TPSS predicts that Ti4SnSb [P-6m2] ((1,1) superlattice) has an electronic density of states near the Fermi level (within about 0.4 eV) of 1.062 states/eV per atom.
r²SCAN gives VCrB2 [Amm2] ((1,1) superlattice) a mean interatomic distance between vanadium and its 7 nearest neighbouring atoms of 2.217 Å.